Task: estimate the DFT (r2SCAN) result for CaRhPd (space group Imma).
Answer: elastic stiffness constant C44 65.1 GPa, elastic stiffness constant C55 67.3 GPa and elastic stiffness constant C66 42.2 GPa